First-principles data

formula	system	theory	remark	core-level I 3d5/2 binding-energy shift (relative to I bonded to Hf in gaseous HfI4, after adding the adsorbate-free surface's work function) [eV]	initial-state part of the I 3d5/2 shift (relative to I bonded to Hf in gaseous HfI4, after adding the adsorbate-free surface's work function) [eV]	final-state (screening) part of the I 3d5/2 shift (relative to I bonded to Hf in gaseous HfI4, after adding the adsorbate-free surface's work function) [eV]
bare CoSi2(111), ending in a Si-Co-Si trilayer	I atom (bonded to Hf, and to Co and Si of the surface; one of 2 alike) of intact adsorbed HfI4, coverage 0.91 per nm²	r2SCAN ΔSCF on r2SCAN+rVV10 geometries	not checked against measurements; at best metastable, as a reacted form is lower	-1.23	1.31	-2.54